orthorhombic Nb$_6$Mo$_5$Pd (Immm) by r2SCAN (remark: metallic, and in good metals electrons carry most of the heat) → B/G ratio 2.54, longitudinal wave velocity 5.93 km/s, transverse sound velocity 3.01 km/s, mean sound velocity v$_m$ 3.38 km/s, Debye temperature T$_D$ 394 K, κ$_{ph}$,min 1.0 W m-1 K-1
rhombohedral Li$_2$ZrTeO$_6$ (R3) by r2SCAN → B/G ratio 1.38, longitudinal wave velocity 7.20 km/s, transverse sound velocity 4.37 km/s, mean sound velocity v$_m$ 4.83 km/s, Debye temperature T$_D$ 652 K, κ$_{ph}$,min 1.8 W m-1 K-1
rhombohedral Ti$_3$VS$_6$ (R-3) by r2SCAN (remark: metallic, and in good metals electrons carry most of the heat) → B/G ratio 1.23, longitudinal wave velocity 6.32 km/s, transverse sound velocity 3.95 km/s, mean sound velocity v$_m$ 4.35 km/s, Debye temperature T$_D$ 496 K, κ$_{ph}$,min 1.2 W m-1 K-1
rhombohedral ZrTi$_2$Fe$_9$ (R-3m) by r2SCAN (remark: metallic, and in good metals electrons carry most of the heat) → B/G ratio 1.69, longitudinal wave velocity 6.26 km/s, transverse sound velocity 3.60 km/s, mean sound velocity v$_m$ 4.00 km/s, Debye temperature T$_D$ 500 K, κ$_{ph}$,min 1.3 W m-1 K-1
rhombohedral ScZr$_3$F$_{15}$ (R-3c) by r2SCAN → B/G ratio 1.86, longitudinal wave velocity 6.35 km/s, transverse sound velocity 3.55 km/s, mean sound velocity v$_m$ 3.95 km/s, Debye temperature T$_D$ 510 K, κ$_{ph}$,min 1.4 W m-1 K-1
orthorhombic ordered Sr$_{0.5}$Ca$_{0.5}$Ag (Pmma) by r2SCAN (remark: metallic, and in good metals electrons carry most of the heat) → B/G ratio 2.29, longitudinal wave velocity 3.30 km/s, transverse sound velocity 1.73 km/s, mean sound velocity v$_m$ 1.94 km/s, Debye temperature T$_D$ 187 K, κ$_{ph}$,min 0.40 W m-1 K-1
monoclinic Ti$_2$Pd$_4$Zn$_3$ (C2/m) by r2SCAN (remark: metallic, and in good metals electrons carry most of the heat) → B/G ratio 3.14, longitudinal wave velocity 5.00 km/s, transverse sound velocity 2.37 km/s, mean sound velocity v$_m$ 2.66 km/s, Debye temperature T$_D$ 325 K, κ$_{ph}$,min 0.91 W m-1 K-1
tetragonal Y$_2$Ni$_3$Ga$_4$Al (P-4m2) by r2SCAN (remark: metallic, and in good metals electrons carry most of the heat) → B/G ratio 2.68, longitudinal wave velocity 5.07 km/s, transverse sound velocity 2.53 km/s, mean sound velocity v$_m$ 2.84 km/s, Debye temperature T$_D$ 332 K, κ$_{ph}$,min 0.87 W m-1 K-1
rhombohedral YAu$_3$F$_{12}$ (R-3c) by r2SCAN → B/G ratio 2.96, longitudinal wave velocity 3.40 km/s, transverse sound velocity 1.64 km/s, mean sound velocity v$_m$ 1.84 km/s, Debye temperature T$_D$ 221 K, κ$_{ph}$,min 0.60 W m-1 K-1
orthorhombic Ag$_2$AlS$_3$ (Imm2) by r2SCAN (remark: metallic, and in good metals electrons carry most of the heat) → B/G ratio 4.17, longitudinal wave velocity 4.41 km/s, transverse sound velocity 1.88 km/s, mean sound velocity v$_m$ 2.12 km/s, Debye temperature T$_D$ 227 K, κ$_{ph}$,min 0.58 W m-1 K-1
beta-NaFeO2-type MgSnN$_2$ by r2SCAN → B/G ratio 2.00, longitudinal wave velocity 6.59 km/s, transverse sound velocity 3.61 km/s, mean sound velocity v$_m$ 4.03 km/s, Debye temperature T$_D$ 498 K, κ$_{ph}$,min 1.3 W m-1 K-1
hexagonal Zr$_3$CoNiAuAl$_3$ (P-6) by r2SCAN (remark: metallic, and in good metals electrons carry most of the heat) → B/G ratio 1.84, longitudinal wave velocity 5.74 km/s, transverse sound velocity 3.22 km/s, mean sound velocity v$_m$ 3.59 km/s, Debye temperature T$_D$ 418 K, κ$_{ph}$,min 1.0 W m-1 K-1
hexagonal Ca$_2$NbIr$_3$ (P6$_3$/mmc) by r2SCAN (remark: metallic, and in good metals electrons carry most of the heat) → B/G ratio 2.71, longitudinal wave velocity 4.60 km/s, transverse sound velocity 2.29 km/s, mean sound velocity v$_m$ 2.57 km/s, Debye temperature T$_D$ 288 K, κ$_{ph}$,min 0.73 W m-1 K-1
monoclinic C$_4$H$_{11}$NO$_2$ (P2$_1$/c) by r²SCAN+rVV10 → B/G ratio 2.46, longitudinal wave velocity 4.18 km/s, transverse sound velocity 2.15 km/s, mean sound velocity v$_m$ 2.41 km/s, Debye temperature T$_D$ 368 K, κ$_{ph}$,min 1.2 W m-1 K-1
YRhTe (F-43m) by r2SCAN → B/G ratio 2.16, longitudinal wave velocity 4.71 km/s, transverse sound velocity 2.52 km/s, mean sound velocity v$_m$ 2.81 km/s, Debye temperature T$_D$ 295 K, κ$_{ph}$,min 0.67 W m-1 K-1
NbCoIr2 (Amm2) by r2SCAN (remark: metallic, and in good metals electrons carry most of the heat) → B/G ratio 1.87, longitudinal wave velocity 5.52 km/s, transverse sound velocity 3.09 km/s, mean sound velocity v$_m$ 3.44 km/s, Debye temperature T$_D$ 423 K, κ$_{ph}$,min 1.1 W m-1 K-1